Calculated properties

Crystal	Space group	Theory	Lightness (L*)	a*	CIELAB b*	Chroma in the CIE L*a*b* colour space
HfTiMnCo	F-43m	r2SCAN	78	0.00	-3	3
Nb3Mo2Ir	Cmmm	r2SCAN	85	0.00	7	7
Ca3Ta3VN8	R-3m	r2SCAN	59	-2	-5	6
Ni2IrPd	P4/mmm	r2SCAN	90	0.00	3	3